Formula; Space group; Theory; Bulk modulus [GPa]
Mg4PtZn; F-43m; DFT-r2SCAN; 55
PdNi2B; No. 63; DFT-r2SCAN; 227